First-principles data

[DFT-PBEsol] Sc₃GaO in Pmmm, No. 47: density of states within about 0.4 eV of the Fermi level = 0.567 states/eV per atom, shear modulus (Hill average) = 42.99 GPa, Young's modulus (Hill average) = 112.7 GPa, Poisson's ratio (Hill average) = 0.311, longitudinal speed of sound in a polycrystal = 5.913 km/s, transverse speed of sound in a polycrystal = 3.097 km/s
[mBEEF] TiSnPt₂Se₈ in Cm, No. 8 (remark: doubtful: it includes the strain energy of another functional's geometry): formation energy = -0.56 eV per atom
[GLLB-SC] SnWMoS6 in Cm, sheet, 2 layers: computed band gap = 0.85 eV
[TASK] Cs₂PbBr₄(100) surface in C2/m, No. 12, d_slab = 6.2 Å: electron affinity = 0.66 eV